* HfO2:La,Nb (6.25 and 6.25 cat%, respectively) in the monoclinic P21/c phase, in-plane lattice fixed to the polar phase's (001) plane at -2% biaxial strain, most stable orientation of this phase, one Hf28La2Nb2O64 special quasirandom structure: HSE06 on r2SCAN+rVV10 geometries (remark: not checked against measurements) calculated electronic band gap (counting any defect levels) 4.55 eV
* La–Ti co-doped polar o-phase ZrO2 (Pca2_1) with La on 12.5% and Ti on 6.25% of cation sites, compensated by vacancies on 3.12% of O sites, cell and ions relaxed to zero stress, single Zr26La4Ti2O62 SQS cell: r2SCAN (remark: not checked against measurements; the polar phase is strongly distorted) calculated electronic band gap (counting any defect levels) 3.28 eV
* monolayer SnTe in the SnS structure, geometry optimization started from a polar phase: PBEsol (remark: not checked against measurements; it has no polar well) calculated electronic band gap 0.55 eV
* HfO2 + 3.12 at.% Gd + 3.12 at.% Ta (cation basis), orthorhombic Pbca, antipolar, cell and ions relaxed to zero stress, single Hf30GdTaO64 SQS cell: r2SCAN (remark: not checked against measurements; 4f levels left out) calculated electronic band gap (counting any defect levels) 4.27 eV
* m-phase HfO2 with P21/c symmetry, film constrained in plane to the (011) net of the polar phase, biaxially strained by +3%, in its own energetically favored orientation: HSE06 on r2SCAN+rVV10 geometries (remark: not checked against measurements) calculated electronic band gap 5.79 eV
* HfO2:Y,Nb (6.25 and 6.25 cat%, respectively) in the monoclinic P21/c phase, in-plane lattice fixed to the polar phase's (001) plane at -2% biaxial strain, most stable orientation of this phase, one Hf28Y2Nb2O64 special quasirandom structure: LDA (remark: not checked against measurements) calculated electronic band gap (counting any defect levels) 3.16 eV
* zinc blende ZnO, unstrained: PBEsol (remark: the same calculation in HSE06 missed its lab check) calculated electronic band gap 0.61 eV
* polar orthorhombic (Pca21) HfO2 with Mg on 3.12% of the cation sites and compensating vacancies on 1.56% of the O sites, clamped to the polar phase's (111) plane at -1% biaxial strain, in its own lowest orientation, one quasi-random Hf31MgO63 cell: HSE06 on r2SCAN+rVV10 geometries (remark: not checked against measurements) calculated electronic band gap (counting any defect levels) 5.39 eV
* α-PbO2-type (TiO2)_16 cell with Al occupying 1 and P occupying 1 of the Ti positions, most stable of the configurations tested, unstressed, P1 space group: HSE06 on r2SCAN+rVV10 geometries (remark: not checked against measurements; the α-PbO2-type cell's phonons weren't tested) calculated electronic band gap 4.09 eV
* tetragonal (P42/nmc) ZrO2 with Ga on 6.25% of the cation sites and compensating vacancies on 1.56% of the O sites, clamped to the polar phase's (111) plane at +3% biaxial strain, in its own lowest orientation, one quasi-random Zr30Ga2O63 cell: PBEsol (remark: not checked against measurements; the tetragonal cell is distorted, and is tetragonal only on average) calculated electronic band gap (counting any defect levels) 3.85 eV
* Hf0.5Zr0.5O2:La (Pca2₁, 6.25% cation-site substitution, 1.56% of O sites vacant for charge balance), in-plane lattice fixed to the polar phase's (001) plane at +3% biaxial strain, most stable orientation of this phase, one Hf15Zr15La2O63 special quasirandom structure: r2SCAN+rVV10 (remark: not checked against measurements) calculated electronic band gap (counting any defect levels) 3.98 eV
* calcium-doped Hf0.5Zr0.5O2, monoclinic P21/c polymorph, 6.25% cation-site substitution, 3.12% of O sites vacant as compensation, in-plane lattice fixed to the polar phase's (001) plane at 0% biaxial strain, most stable orientation of this phase, one Hf15Zr15Ca2O62 special quasirandom structure: HSE06 on r2SCAN+rVV10 geometries (remark: not checked against measurements) calculated electronic band gap (counting any defect levels) 5.33 eV
* (110)-oriented SrTiO3/SrHfO3 perovskite superlattice, alternating blocks of 1 and 1 cation layers, unstressed cell, SG P21: DD-PBE0 on r2SCAN+rVV10 geometries (remark: not checked against measurements) calculated electronic band gap 4.75 eV
* antipolar o-Hf0.5Zr0.5O2 (Pbca) with Ce substituted at 6.25% of the cation sites, in-plane lattice fixed to the polar phase's (001) plane at -1% biaxial strain, most stable orientation of this phase, one Hf15Zr15Ce2O64 special quasirandom structure: HSE06 on r2SCAN+rVV10 geometries (remark: not checked against measurements) calculated electronic band gap (counting any defect levels) 4.19 eV
* Hf0.5Zr0.5O2:Y (Pca2₁, 6.25% cation-site substitution, 1.56% of O sites vacant for charge balance), in-plane lattice fixed to the polar phase's (111) plane at +1% biaxial strain, most stable orientation of this phase, one Hf15Zr15Y2O63 special quasirandom structure: PBEsol (remark: not checked against measurements) calculated electronic band gap (counting any defect levels) 3.41 eV
* cobalt-doped HfO2, monoclinic P21/c polymorph, 6.25% cation-site substitution, 3.12% of O sites vacant as compensation, cell and ions relaxed to zero stress, single Hf30Co2O62 SQS cell: PBEsol (remark: not checked against measurements) calculated electronic band gap (counting any defect levels) 0.86 eV
* polar orthorhombic (Pca21) HfO2 with Ce on 6.25% of the cation sites, stress-free, one quasi-random Hf30Ce2O64 cell: HSE06 on r2SCAN+rVV10 geometries (remark: not checked against measurements) calculated electronic band gap (counting any defect levels) 4.02 eV
* brookite TiO2 with 2 substitutional Al_Ti and 1 V_O in 8 formula units, most stable of the configurations tested, unstressed, P1 space group: HSE06 on r2SCAN+rVV10 geometries (remark: not checked against measurements; a lower form of the brookite cell exists; the brookite cell's phonons weren't tested) calculated electronic band gap 4.28 eV
* Hf0.5Zr0.5O2:Be (Pca2₁, 3.12% cation-site substitution, 1.56% of O sites vacant for charge balance), fully relaxed, one Zr16Hf15BeO63 SQS, uniform switching through the tetragonal P4_2/nmc structure: HSE06 on r2SCAN+rVV10 geometries calculated electronic band gap (at the transition state) 5.38 eV
* B-doped wurtzite AlN with B on 25% of cation sites, filling adjacent (0001) planes one after another, fully relaxed Al36B12N48 supercell: HSE06 (remark: this method missed its lab check) calculated electronic band gap (counting any defect levels) 4.77 eV
* planar-constrained hexagonal h-GaN with 33.3% of the cations replaced by In, epitaxially strained to the (0001) plane of the wurtzite phase at -3% biaxial strain, single Ga32In16N48 SQS: HSE06 on r2SCAN+rVV10 geometries (remark: this method missed its lab check) calculated electronic band gap (counting any defect levels) 1.94 eV
* Sn-doped anatase TiO2 (1 Sn replacing Ti per 8 f.u.), coherently strained (001) film, biaxial ε∥ = +2%, P2 symmetry: HSE06 on r2SCAN+rVV10 geometries (remark: not checked against measurements) calculated electronic band gap 3.57 eV
* coherent, periodic multilayer of rock-salt-type MgO and CaO with layers parallel to (001), alternating 3 and 1 cation layers, stress-free, space group P4/mmm: DD-PBE0 on r2SCAN+rVV10 geometries (remark: not checked against measurements) calculated electronic band gap 6.71 eV
* monoclinic tantalum pentafluoride [C2/m, no. 12]: RPBE//rev-vdW-DF2 (remark: has imaginary modes; on a k-mesh that can miss the band edges) calculated electronic band gap 5.79 eV
* antipolar orthorhombic (Pbca) ZrO2 with In on 12.5% of the cation sites and Nb on 12.5% of the cation sites, stress-free, one quasi-random Zr24In4Nb4O64 cell: HSE06 on r2SCAN+rVV10 geometries (remark: not checked against measurements) calculated electronic band gap (counting any defect levels) 4.55 eV
* tetragonal (P42/nmc) HfO2 co-doped with Al on 12.5% and Ce on 6.25% of the cation sites, with compensating vacancies on 3.12% of the O sites, cell and ions relaxed to zero stress, single Hf26Al4Ce2O62 SQS cell: HSE06 (remark: not checked against measurements; the tetragonal cell is distorted, and is tetragonal only on average) calculated electronic band gap (counting any defect levels) 3.99 eV
* wurtzite Al0.67Sc0.33N doped with Ti (6.25% of cation sites), charge-compensated by cation vacancies (2.08% of cation sites), cell and ions relaxed to zero stress, single Al28Sc16Ti3N48 SQS cell: HSE06 on r2SCAN+rVV10 geometries (remark: this method missed its lab check) calculated electronic band gap (counting any defect levels) 3.53 eV
* polar orthorhombic (Pca21) ZrO2 with Ga on 3.12% of the cation sites and Nb on 3.12% of the cation sites, cell and ions relaxed to zero stress, single Zr30GaNbO64 SQS cell: HSE06 (remark: not checked against measurements) calculated electronic band gap (counting any defect levels) 4.77 eV
* Ca-substituted perovskite SrTiO3 (3 Ca on Sr sites per 8 formula units), one quasi-random cell, stress-free, space group Pm: r2SCAN+rVV10 (remark: not checked against measurements) calculated electronic band gap 2.59 eV
* rutile TiO2 with 1 Ti replaced by Sc and 1 by P in a supercell of 8 formula units, lowest-energy config. found, stress = 0, SG Cm: DD-PBE0 on r2SCAN+rVV10 geometries (remark: not checked against measurements) calculated electronic band gap 3.49 eV
* P21/c ZrO2 with 6.25% of the cations replaced by Ti, in-plane lattice fixed to the polar phase's (001) plane at +1% biaxial strain, most stable orientation of this phase, one Zr30Ti2O64 special quasirandom structure: r2SCAN+rVV10 (remark: not checked against measurements) calculated electronic band gap (counting any defect levels) 3.47 eV
* sphalerite-type Al0.83Sc0.17N with Y occupying 2.08% of the cation sublattice, cell and ions relaxed to zero stress, single Al39Sc8YN48 SQS cell: HSE06 on r2SCAN+rVV10 geometries (remark: this method missed its lab check) calculated electronic band gap (counting any defect levels) 4.07 eV